First-principles data

W-doped Zn2SnO4 (P4122), 25% W_Sn, 3.1×10²¹ cm⁻³, non-SOC calculation, ordered array of neutral impurities, host at its undoped r2SCAN lattice constants by LAK on r²SCAN geometries (remark: not checked against measurements; dopant states pin the Fermi level, so the carrier count is an estimate) → ε̄_d(maj) − E_V of the W d level in the conduction band, majority spin 3.75 eV, bottom of the W d level in the majority-spin channel of the conduction band, relative to the valence band maximum 3.49 eV, upper band edge of the majority-channel W d states in the conduction band relative to the VBM 3.99 eV, filling of the majority-spin W d level in the conduction band 0.0 %, W character of the majority spin W d-derived conduction-band level 72 %